Computed values

r2SCAN run on amorphous In-Zn oxide (In:Zn = 1:5), O atom (bonded to 4 Zn; 3.08 Å from the defect) at an O vacancy (charge 0; the missing O was bonded to 4 Zn; nearest metals Zn at 1.7 Å, Zn at 1.8 Å, Zn at 1.9 Å, Zn at 2.1 Å and Zn at 3.2 Å) (remark: not checked against measurements; a learned potential made the glass; it may ionize in a larger cell; with the core hole its sign may differ) finished: O 1s BE shift (initial state only) vs. mean O BE of the defect-free film = 0.15 eV, change in the atom's initial-state O 1s binding energy on introducing the defect = 0.07 eV
r2SCAN run on amorphous oxide of In and Ga in the atomic ratio 1:2, O atom (bonded to 1 In and 2 Ga; 2.91 Å from the defect) at an O vacancy holding one H (charge +1; as H on metal; the missing O was bonded to 1 In and 2 Ga; nearest metals Ga at 1.8 Å, Ga at 1.9 Å, In at 2.1 Å, Ga at 3.0 Å and Ga at 3.3 Å) (remark: not checked against measurements; a learned potential made the glass; without the cell's charged background, about 0.2 eV higher per unit of positive charge; with the core hole its sign may differ) finished: O 1s BE shift (initial state only) vs. mean O BE of the defect-free film = 0.70 eV, change in the atom's initial-state O 1s binding energy on introducing the defect = 0.08 eV
r2SCAN run on amorphous In-Ga-Zn oxide (In:Ga:Zn = 2:1:3), O atom (bonded to 2 Ga and 1 Zn; 3.74 Å from the defect) at an O vacancy with one H 3.7 Å away (charge +1; as H on metal; the missing O was bonded to 3 In and 2 Zn; the metals nearest to the vacant site are Zn at 2.2 Å, In at 2.2 Å, In at 2.3 Å, In at 2.5 Å and Zn at 2.5 Å) (remark: not checked against measurements; a learned potential made the glass; without the cell's charged background, about 0.2 eV higher per unit of positive charge; with the core hole its sign may differ) finished: O 1s BE shift (initial state only) vs. mean O BE of the defect-free film = -0.04 eV, change in the atom's initial-state O 1s binding energy on introducing the defect = 0.09 eV
r2SCAN run on amorphous In-Ga oxide (In:Ga = 2:1), O atom (bonded to 3 In and 1 Ga; 3.12 Å from the defect) at interstitial H (charge +1; as a hydroxyl; nearest metals In at 2.5 Å, In at 2.6 Å, Ga at 2.6 Å, In at 3.0 Å and In at 3.3 Å) (remark: not checked against measurements; a learned potential made the glass; without the cell's charged background, about 0.2 eV higher per unit of positive charge; with the core hole its sign may differ) finished: O 1s BE shift (initial state only) vs. mean O BE of the defect-free film = 0.48 eV, change in the atom's initial-state O 1s binding energy on introducing the defect = 0.00 eV
r2SCAN run on amorphous oxide of Ga and Zn in the atomic ratio 5:1, O atom (bonded to 2 Ga and 1 Zn; 3.47 Å from the defect) at interstitial H (charge -1; as a hydroxyl; nearest metals Ga at 2.3 Å, Ga at 2.4 Å, Ga at 2.6 Å, Ga at 2.7 Å and Zn at 3.1 Å) (remark: not checked against measurements; a learned potential made the glass; metals trap two of the electrons; without the cell's charged background, about 0.2 eV higher per unit of positive charge; with the core hole its sign may differ) finished: O 1s BE shift (initial state only) vs. mean O BE of the defect-free film = -0.06 eV, change in the atom's initial-state O 1s binding energy on introducing the defect = 0.00 eV
r2SCAN run on amorphous In-Zn oxide (In:Zn = 5:1), O atom (bonded to 2 In and 2 Zn; 2.67 Å from the defect) at an O vacancy (charge +2; the missing O was bonded to 2 In and 2 Zn; nearest metals Zn at 2.3 Å, In at 2.4 Å, In at 2.4 Å, Zn at 2.7 Å and In at 3.8 Å) (remark: not checked against measurements; a learned potential made the glass; without the cell's charged background, about 0.2 eV higher per unit of positive charge; with the core hole its sign may differ) finished: O 1s BE shift (initial state only) vs. mean O BE of the defect-free film = 0.57 eV, change in the atom's initial-state O 1s binding energy on introducing the defect = 0.58 eV
r2SCAN run on amorphous phase of In-Ga-Zn-O with 3:1:1 cation stoichiometry, O atom (bonded to 2 In and 2 Zn; 2.88 Å from the defect) at an O vacancy holding two H (charge 0; as two H on metals; the missing O was bonded to 3 In and 1 Zn; nearest metals In at 2.1 Å, In at 2.1 Å, Zn at 2.3 Å, In at 2.5 Å and Zn at 2.9 Å) (remark: not checked against measurements; a learned potential made the glass; with the core hole its sign may differ) finished: O 1s BE shift (initial state only) vs. mean O BE of the defect-free film = -0.12 eV, change in the atom's initial-state O 1s binding energy on introducing the defect = -0.04 eV
r2SCAN run on amorphous phase of In-Ga-Zn-O with 2:3:1 cation stoichiometry, O atom (bonded to 1 In, 1 Ga and 1 Zn; 2.80 Å from the defect) at an O vacancy holding two H (charge +2; as one H on metal and a hydroxyl; the missing O was bonded to 1 In and 2 Ga; nearest metals Ga at 1.9 Å, In at 1.9 Å, Ga at 3.1 Å, Ga at 3.2 Å and Ga at 3.6 Å) (remark: not checked against measurements; a learned potential made the glass; includes a lasting rearrangement of the glass; without the cell's charged background, about 0.2 eV higher per unit of positive charge; with the core hole its sign may differ) finished: O 1s BE shift (initial state only) vs. mean O BE of the defect-free film = -0.11 eV, change in the atom's initial-state O 1s binding energy on introducing the defect = 0.06 eV
r2SCAN run on amorphous oxide of In and Zn in the atomic ratio 1:2, O atom (bonded to 4 Zn; 3.39 Å from the defect) at interstitial H (charge -1; as a hydroxyl; nearest metals Zn at 2.4 Å, Zn at 2.5 Å, Zn at 2.5 Å, Zn at 2.5 Å and In at 3.1 Å) (remark: not checked against measurements; a learned potential made the glass; it may ionize in a larger cell; metals trap two of the electrons, and in HSE06 such forms are almost never as stable as charge +1; includes a lasting rearrangement of the glass; without the cell's charged background, about 0.2 eV higher per unit of positive charge; with the core hole its sign may differ) finished: O 1s BE shift (initial state only) vs. mean O BE of the defect-free film = -0.01 eV, change in the atom's initial-state O 1s binding energy on introducing the defect = 0.02 eV
r2SCAN run on amorphous oxide of Ga and Zn in the atomic ratio 1:2, O atom (bonded to 2 Ga and 1 Zn; 2.98 Å from the defect) at an O vacancy with one H 4.0 Å away (charge -1; as H on metal; the missing O was bonded to 1 Ga and 2 Zn; the metals nearest to the vacant site are Zn at 1.4 Å, Zn at 1.7 Å, Ga at 2.1 Å, Ga at 3.1 Å and Zn at 3.2 Å) (remark: not checked against measurements; a learned potential made the glass; metals trap two of the electrons, and in HSE06 such forms are almost never as stable as charge +1; without the cell's charged background, about 0.2 eV higher per unit of positive charge; with the core hole its sign may differ) finished: O 1s BE shift (initial state only) vs. mean O BE of the defect-free film = 0.07 eV, change in the atom's initial-state O 1s binding energy on introducing the defect = 0.11 eV